We ran HSE06 hybrid DFT on calcium substituting for aluminum complexed with zirconium substituting for aluminum (CaAl–ZrAl) in α-Al$_2$O$_3$ [#167] (charge +1, spin 1/2, about C1 symmetry, nucleus: Al with 6 O at 1.80 to 2.01 Å, 1.97 Å from the atom with the most spin) (remark: the isotropic part lacks core polarization) and found that its smallest-magnitude principal component of A(²⁷Al) is -14.6 MHz, its aluminum-27 A-tensor principal value ranked second by magnitude is -15.7 MHz and its ²⁷Al principal hyperfine constant A$_{ii}$ (largest in magnitude) is -16.8 MHz. We ran HSE06 hybrid DFT on sulfur substituting for nitrogen complexed with titanium substituting for aluminum (SN–TiAl) in wurtzite AlN (charge +1, spin 1/2, about Cs symmetry, nucleus: Al with 4 N at 1.85 to 1.94 Å, 2.72 Å from the atom with the most spin) (remark: the isotropic part lacks core polarization) and found that its smallest-magnitude principal component of A(²⁷Al) is -0.34 MHz, its aluminum-27 A-tensor principal value ranked second by magnitude is -2.62 MHz and its ²⁷Al principal hyperfine constant A$_{ii}$ (largest in magnitude) is -3.21 MHz.